Calculated properties

Q: What does PBEsol on HSE06 geometries give for substitutional scandium on the magnesium site next to substitutional gallium on the magnesium site in magnesium oxide (MgO) (charge +1, spin 1/2, about C2v symmetry, nucleus: Mg with 6 O at 2.08 to 2.11 Å, 4.13 Å from the atom with the most spin, mean of 2 alike) (remark: this charge is never the stable one; the isotropic part lacks core polarization)?
A: The A_iso(²⁵Mg) is -6.29 MHz and the ²⁵Mg axial hyperfine parameter b (A∥ = a + 2b) is -0.23 MHz.

Task: estimate the r²SCAN+rVV10 on r²SCAN geometries result for one impact of a neutral 50 eV Ar atom on pristine molybdenum (110) surface (snapshot at maximum force on the projectile, 75° off normal, 0 K slab, initial line of flight 1.83 and 1.43 Å from two outermost-layer Mo atoms) (remark: not checked against measurements; one trajectory, not a mean).
Answer: PE vs. resting slab + distant projectile 3.47 eV

Task: estimate the r²SCAN with HSE06 band edges result for interstitial Ar in Zn4SeS3 (P-43m) (an ordered alloy) (remark: the carriers may be the host's own; a lower state may be missing; a further charge may be stable).
Answer: most positive stable charge 2 e and lowest thermodynamically stable charge state 0.00 e

Task: estimate the RPBE on r²SCAN geometries result for Zr-for-W substitution in amorphous Ta40W35Si25 (averaged over the different sites) (remark: not checked against measurements; a learned potential made the glass; only 1 site gave a value; sites were chosen for an easy hop of the host's atom).
Answer: dopant–vacancy pair binding energy, adjacent W vacancy, positive if attractive -0.23 eV, hopping barrier to a neighbouring vacant W site 1.65 eV and difference in vacancy-mediated diffusion activation energy from W self-diffusion, taken as barrier difference less vacancy binding energy -0.71 eV

Q: What does G0W0@ωB97X-D3(BJ)//ωB97X-D3(BJ) give for gaseous AlCl(OEt) (name: chloro(ethoxo)aluminium) (remark: not checked against measurements)?
A: The EB of occupied level 1 (numbered from the HOMO, degenerate levels grouped) is 8.9 eV, the EB of occupied level 2 (numbered from the HOMO, degenerate levels grouped) is 11.0 eV, the EB of occupied level 3 (numbered from the HOMO, degenerate levels grouped) is 11.2 eV, the EB of occupied level 4 (numbered from the HOMO, degenerate levels grouped) is 12.1 eV, the EB of occupied level 5 (numbered from the HOMO, degenerate levels grouped) is 13.6 eV and the EB of occupied level 6 (numbered from the HOMO, degenerate levels grouped) is 14.1 eV.

Task: estimate the r²SCAN result for Mg on Si's site next to interstitial F in 4H-SiC (P63mc) (4H polytype, charge 0, Cs symmetry, local vibrational mode: the highest of 6, mostly of atoms other than the defect's F and Mg) (remark: may lie within the host's longitudinal optical band).
Answer: harm. freq. 976 1/cm

Task: estimate the transition-state theory on RPBE//r²SCAN+rVV10 result for the reaction O-TiCl3* + H2O → O-TiCl2(OH)* + HCl (co-reactant's ligand exchange; following O-H* + TiCl4 → O-TiCl3* + HCl; the grafted Ti is bonded to two O and one OH of the surface) on hydroxylated monoclinic ZrO2(001), with 7.5 bridging OH per nm² (slab area 1.07 nm² per cell) (remark: r2SCAN+rVV10 missed its lab check on barriers; a lower path may exist; the barrier may be largely the molecule's release from another site; this method's largest rise lies between other states).
Answer: log10(r/s⁻¹) per free site from the gas at 1 Torr and 200 °C -8.0, log10(r/s⁻¹) per free site from the gas at 1 Torr and 300 °C -6.5, log10(r/s⁻¹) per free site from the gas at 1 Torr and 400 °C -5.4, log10 of the first-order rate constant in s⁻¹ for barrier crossing from the adsorbed state at 100 °C -4.6, log10 of the first-order rate constant in s⁻¹ for barrier crossing from the adsorbed state at 200 °C -1.0 and log10 of the first-order rate constant in s⁻¹ for barrier crossing from the adsorbed state at 300 °C 1.3

Q: What does r²SCAN give for a Zn atom (bonded to 4 O; 3.89 Å from the defect) at an O vacancy (charge +2; the missing O was bonded to 1 Ga and 2 Zn; nearest metals Zn at 2.1 Å, Zn at 2.1 Å, Ga at 2.5 Å, Zn at 2.9 Å and Zn at 3.3 Å) in amorphous Ga-Zn mixed oxide with a molar Ga-to-Zn ratio of 1:2 (remark: not checked against measurements; a learned potential made the glass; includes a lasting rearrangement of the glass; without the cell's charged background, about 0.2 eV higher per unit of positive charge; with the core hole its sign may differ)?
A: The initial-state ΔBE(Zn 1s) vs. the Zn mean in the defect-free film is 0.48 eV and the initial-state chemical shift of the Zn 1s XPS binding energy from the same atom's defect-free value is 0.77 eV.

Task: estimate the TASK result for V_O + H near the interface of o-Hf0.5Zr0.5O2(100) on amorphous SiO2 (distance from interface 1 into the amorphous SiO2: 1.9 Å) (remark: one site in one model; the passivant doesn't stay bonded at the defect; the same calculation in HSE06 missed its lab check).
Answer: (+1/-1) charge transition level above the VBM of orthorhombic Hf0.5Zr0.5O2 3.55 eV

Q: What does rev-vdW-DF2//r²SCAN+rVV10 give for the etch step *RuCl + *Cl → RuCl2(g) (the Ru is an adatom, and takes Cl from the terrace) on (110) RuAl with 1.0 Cl nm⁻² on its terrace (1.00 nm^2 surface supercell) (remark: not checked against measurements; a higher saddle may lie on the way; a lower path may exist; its electronic state is in doubt; r2SCAN+rVV10's magnetism here may be an artefact; the open-shell product is less sure)?
A: The overall activation energy with desorption included, taken as the largest climb from any state to a later one is 5.15 eV.

Q: What does ωB97M-V//r²SCAN+rVV10 give for Si(OEt)4 adsorbed on fluorinated β-Ga2O3(010), with 2.9 terminal F and 8.7 bridging F per nm² (coverage 0.73 per nm², intact) (remark: not checked against measurements; the surface is metastable, as it has a lower form)?
A: The Ead (negative values indicate attraction to the surface) is -2.48 eV.

Q: What does ωB97X-D3(BJ) give for the reactant complex of the gas-phase protolysis Ru(NH2)F4 + NH3 → Ru(NH2)2F3 + HF (doublet)?
A: The r_Ru–F (bond cleaved in the reaction) is 1.84 Å, the ruthenium-fluorine bond order from Mayer analysis for the bond that the reaction breaks is 0.82, the r_H–N (bond cleaved in the reaction) is 1.02 Å, the hydrogen-nitrogen bond order from Mayer analysis for the bond that the reaction breaks is 0.97, the separation of the ruthenium and nitrogen atoms between which the reaction forms a bond is 2.18 Å and the Mayer bond order of the Ru–N bond formed in the reaction is 0.46.

Task: estimate the PBEsol on rescaled r²SCAN geometries result for an isolated 1.12 nm thick (111) slab of OsAl (Pm-3m) (13 atomic layers, Al-terminated on both sides, T = 300 K, transport along [1-21]) (remark: not checked against measurements).
Answer: width-normalized ballistic conductance at ΔEF = -0.2 eV 12.0 G₀/nm, width-normalized ballistic conductance at ΔEF = -0.1 eV 12.3 G₀/nm, width-normalized ballistic conductance at ΔEF = +0.1 eV 10.1 G₀/nm and width-normalized ballistic conductance at ΔEF = +0.2 eV 10.0 G₀/nm

Task: estimate the r²SCAN ΔSCF on r²SCAN+rVV10 geometries result for an N atom (bonded to 2 C and Hf; N-C 1.44 to 1.46 Å, N-Hf 2.03 Å) of intact adsorbed HfCp(NMe2)3 on amorphous SiO2 with 4.1 F per nm² (coverage 0.69 per nm²) (remark: not checked against measurements; one small patch, and a learned potential made the glass; the surface is metastable, as it has a lower form).
Answer: core-level N 1s binding-energy shift relative to N bonded to 2 C and Hf in gaseous HfCp(NMe2)3, a mean over 3 such atoms 0.70 eV, initial-state part of the N 1s shift relative to N bonded to 2 C and Hf in gaseous HfCp(NMe2)3, a mean over 3 such atoms 1.33 eV and final-state contribution to the N 1s core-level shift vs. N bonded to 2 C and Hf in gas-phase HfCp(NMe2)3, averaged over 3 such atoms -0.63 eV

Task: estimate the optB86b-vdW on r²SCAN geometries result for dissolved Mo in TaN (P-62m) (rich limits set by the pure elements or spontaneous vacancies, ignoring other compounds) (remark: not checked against measurements; may not be converged with the cell's size; this route is in doubt).
Answer: equilibrium interstitial diffusion activation energy Q in the Ta-rich limit, measured from its lowest-energy site 9.45 eV and equilibrium interstitial diffusion activation energy Q in the N-rich limit, measured from its lowest-energy site 12.13 eV

Task: estimate the r²SCAN+rVV10//rev-vdW-DF2 result for adsorbed CH2 on Me-amd-precovered (2.5 nm⁻²) Ir(111) (1.61 nm² cell, Me-amd: N,N'-dimethylacetamidinate) (remark: the same calculation in rev-vdW-DF2 missed its lab check on clean surfaces).
Answer: ΔEf [CH4(g)/H2(g) reference] 0.81 eV

Task: estimate the r²SCAN with semicore states result for an O atom (bonded to 3 Ga at 1.86 to 2.00 Å) in amorphous In-Ga mixed oxide with a molar In-to-Ga ratio of 1:2 (undefected host, quenched structure no. 6) (remark: such values missed their lab check; a learned potential made the glass).
Answer: ¹⁷O quadrupole coupling C_Q (eQV_zz/h) 5.58 MHz

Task: estimate the LAK on r²SCAN geometries result for an O atom (bonded to 3 In at 1.99 to 2.16 Å) in amorphous In-Ga oxide (In:Ga = 2:1) (defect-free, quenched sample 5) (remark: such values missed their lab check; a learned potential made the glass).
Answer: ¹⁷O quadrupole coupling C_Q (eQV_zz/h) 4.36 MHz

Q: What does PBEsol on rescaled r²SCAN geometries give for Cl bound to the C vacancy in Ti2AlC (P6_3/mmc) (Cl coordination: 6 Ti, incl. E_f(V_C) vs. elemental C, Cl source: HCl, H2 released) (remark: not checked against measurements)?
A: The heat of solution without zero-point correction is 2.13 eV and the impurity solution energy after r2SCAN zero-point correction is 2.16 eV.

Q: What does r²SCAN+rVV10 give for the reaction B(C2H5)3(g) → B(C2H5)2* + C2H5* (dissociative adsorption; B(C2H5)2 goes to the N atom and C2H5 to the Al atom) at two bonded surface atoms (bare Al and bare N) on pristine AlN(10-10) (slab area 1.23 nm² per cell) (remark: so low a frequency is only rough)?
A: The lower bound on the imaginary barrier frequency ω‡ is 144 1/cm.

Task: estimate the binary-encounter-Bethe (BEB) theory on Hartree-Fock orbitals with an ωB97M-V threshold result for gaseous RuH3 (name: ruthenium trihydride) (remark: not checked against measurements).
Answer: total cross section for ionization by electron impact at 10 eV 0.115 Å²

Task: estimate the HSE06 result for C on O's site next to Sn on Hf's site in monoclinic HfO2 (P21/c) (charge -1, spin 1/2, on the O site with 4 Hf at a mean 2.20 Å, about C1 symmetry, nucleus: O with 3 Hf at 2.08 to 2.14 Å, 2.68 Å from the atom with the most spin) (remark: this charge is never the stable one).
Answer: ¹⁷O principal hyperfine coupling constant (smallest in magnitude) -6.51 MHz, ¹⁷O HFC principal value Aii (second largest in magnitude) -7.00 MHz, ¹⁷O HFC principal value Aii (greatest in magnitude) -28.5 MHz and core spin-polarisation contribution to A_iso(¹⁷O) 5.71 MHz

Task: estimate the r²SCAN+rVV10 + harmonic transition-state theory on rescaled r²SCAN geometries and vibrations result for sulfur diffusing interstitially in trinickel aluminide (Ni3Al) (Pm-3m) (remark: not checked against measurements; run without spin, though r2SCAN would give the crystal moments; most of the impurity would be trapped at vacancies, so a measured diffusivity would be lower).
Answer: log10 of the diffusion coefficient in m²/s at 100 °C -29.0, log10 of the diffusion coefficient in m²/s at 400 °C -18.3, log10 of the diffusion coefficient in m²/s at 800 °C -13.4, Arrhenius activation energy Ea of diffusion at 400 °C 1.77 eV and log₁₀[D₀/(m² s⁻¹)] at 400 °C -5.1

Q: What does optB88-vdW//rev-vdW-DF2 give for the reaction CHC* → C2* + H* on Rh(100) (remark: the same calculation in rev-vdW-DF2 missed its lab check)?
A: The reaction barrier measured from the adsorbed reactant is 1.49 eV.

Q: What does r²SCAN+rVV10 give for the band of the bend of OH bonded to two Al (the 3rd highest in wavenumber of 4 such; one mode per cell) at the reacting site after the step O-H* + MoF6 → O-MoF5* + HF on surface-hydroxylated α-Al2O3(0001) with bridge-bonded OH at an areal density of 15.3 nm⁻² (supercell cross-section 1.4 nm²) (remark: such values missed their lab check in r2SCAN+rVV10; the product may have lower forms)?
A: The harm. freq. is 775 1/cm.

Q: What does HSE06 give for As on Te's site in Mg3CdTe4 (P-43m) (an ordered alloy) (remark: spin-orbit coupling matters here, and is left out; the host's gap may be too narrow; not checked against measurements)?
A: The (−1/+1) thermodynamic transition level above the valence band edge is 0.61 eV and the (−1/+1) thermodynamic transition level below the conduction band edge is 2.14 eV.

Q: What does r²SCAN+rVV10 give for one CH4 molecule on free-standing monolayer 1H-MoS2 with a hole of one ring (three Mo and three S columns) (remark: r2SCAN+rVV10 missed its lab check on the few such cases measured; the empty sheet may be in a higher spin state; the well may be in a higher spin state; the molecule can also react with the sheet)?
A: The energy of physisorption (negative if energetically favourable) is -0.410 eV.

Q: What does r²SCAN give for an O atom (neighbours Ga at 1.83 Å (which has 4 O), Zn at 1.98 Å (4 O), Zn at 1.99 Å (4 O), In at 2.35 Å (6 O); 3.59 Å from the defect) at an O vacancy holding one H (charge 0; as H on metal; the missing O was bonded to 1 Ga and 2 Zn; nearest metals Zn at 1.6 Å, Zn at 1.8 Å, Ga at 2.2 Å, Zn at 3.3 Å and Ga at 3.3 Å) in reduced-density amorphous InGaZnO4 (ρ = 5.53 g cm⁻³) (remark: not checked against measurements; a learned potential made the glass; this form is never the stable one in HSE06)?
A: The ¹⁷O a_iso is -46.9 MHz, the principal ¹⁷O hyperfine coupling constant of smallest magnitude is -39.0 MHz, the intermediate-magnitude principal component of the oxygen-17 hyperfine interaction is -39.1 MHz and the largest-magnitude principal component of the oxygen-17 hyperfine interaction is -62.7 MHz.

Q: What does PBEsol on r²SCAN geometries give for substitutional germanium on the titanium site in titanium carbide (TiC) (Fm-3m) (chemical-potential range limited by precipitation of the pure elements or by vacancies forming spontaneously, without other compounds as competing phases) (remark: not checked against measurements)?
A: The solution energy of Ge under Ti-rich conditions, relative to bulk Ge is 4.81 eV and the solution energy of Ge under C-rich conditions, relative to bulk Ge is 4.14 eV.

Q: What does r²SCAN give for GaSb (space group F-43m) doped with 5.5×10²⁰ cm⁻³ Sn occupying 3.12% of the Sb sublattice (ordered neutral dopants, lattice constants fixed at pristine r2SCAN+rVV10 values)?
A: The mean lattice strain Δa/a on cell relaxation is -0.007 % and the linear lattice dilation per unit dopant density is -0.12 Å³.

Q: What does HSE06 on r²SCAN geometries give for an O atom (bonded to 1 In and 2 Ga; 2.77 Å from the defect) at an O vacancy with one H 6.0 Å away (charge -1; as H on metal; the missing O was bonded to 1 In and 2 Ga; the metals nearest to the vacant site are In at 2.0 Å, Zn at 2.3 Å, Ga at 2.5 Å, Ga at 3.0 Å and In at 3.1 Å) in amorphous 2:3:1 indium-gallium-zinc oxide (remark: such values missed their lab check; a learned potential made the glass; it may ionize in a larger cell; metals trap two of the electrons, and in HSE06 such forms are almost never as stable as charge +1)?
A: The ¹⁷O quadrupole coupling C_Q (eQV_zz/h) is 5.28 MHz.

Task: estimate the HSE06 on r²SCAN geometries result for an In atom (with a share of the trapped electrons; neighbours O at 2.06, 2.15 and 2.16 Å; nearest metal In at 2.87 Å; 1.28 Å from the defect) at an O vacancy with one H 4.0 Å away (charge -1; as H on metal; the missing O was bonded to 2 In and 2 Zn; the metals nearest to the vacant site are In at 1.3 Å, In at 1.7 Å, In at 2.8 Å, Zn at 3.8 Å and Ga at 3.8 Å) in amorphous 3:1:2 indium-gallium-zinc oxide (remark: such values missed their lab check, which had only other elements; a learned potential made the glass; metals trap two of the electrons, and in HSE06 such forms are almost never as stable as charge +1).
Answer: ¹¹⁵In quadrupolar coupling constant C_Q 398 MHz and electric field gradient asymmetry parameter 0.53